compound & symmetry & system & theory & remark & result \\
\hline
NH2- and H-covered AlN(10-10), each outermost Al bearing one NH2 and each outermost N one H & - & reaction N-H* + AlMe2Cl → N-AlMeCl* + CH4 (first ligand exchange), in-plane supercell area 0.93 nm² & transition-state theory on ωB97M-V//r²SCAN+rVV10 & r2SCAN+rVV10 missed its lab check on barriers & log10 of the gas-surface reaction rate in s⁻¹ per free site at a reactant gas pressure of 1 Torr and 400 °C 1.7; log₁₀ of the first-order rate constant for reaction from the adsorbed state, in s⁻¹, at 100 °C -5.4; log₁₀ of the first-order rate constant for reaction from the adsorbed state, in s⁻¹, at 200 °C -1.5; log₁₀ of the first-order rate constant for reaction from the adsorbed state, in s⁻¹, at 300 °C 1.0; log₁₀ of the first-order rate constant for reaction from the adsorbed state, in s⁻¹, at 400 °C 2.8 \\
alpha-GeSe & Pnma & C on Se's site, with the pure elements as reservoirs & rev-vdW-DF2 with HSE06 band edges & not checked against measurements & midgap formation energy 3.26 eV; favored charge state for the Fermi level at the gap center -2 e \\